Q: What does r²SCAN ΔSCF on r²SCAN+rVV10 geometries give for a surface N atom (bonded to 2 Si, and to Si of the adsorbate; 0.1 Å below the adsorbate-free surface's top heavy atom) beside reacted SiMe2(NMe2)2 (split into C6H17N2Si (on N and Si) and H (on N)) on clean β-Si₃N₄(0001) surface (coverage 0.67 per nm²) (remark: its lab check passed, but had no case like this; the surface is metastable, as it has a lower form; other products may be lower)?
A: The core-level N 1s binding energy (from the vacuum level of the adsorbate-free surface, calibrated to one measured line) is 403.17 eV, the core-level N 1s binding-energy shift (relative to the substrate's own line) is 0.53 eV, the initial-state part of the N 1s shift (relative to the substrate's own line) is 0.72 eV and the final-state (screening) part of the N 1s shift (relative to the substrate's own line) is -0.19 eV.